## Th3P4-type Nd3Te4
r2SCAN0 results
ΔHf: -1.85 eV/atom